Formula & Case & Theory & Remark & Quadrupole coupling C_Q of ⁶⁷Zn [MHz] & Field-gradient asymmetry η \\
\hline
non-crystalline Ga-Zn oxide of metal composition Ga:Zn = 2:1 & Zn atom (bonded to 4 O; 3.54 Å from the defect) at interstitial H (charge -1; as H on metal; nearest metals Zn at 1.7 Å, Zn at 1.8 Å, Zn at 1.9 Å, Ga at 3.1 Å and Ga at 3.5 Å) & DFT-r2SCAN & such values missed their lab check; a learned potential made the glass; usually not the lowest form at this charge; includes a lasting rearrangement of the glass & 9.0 & 0.72 \\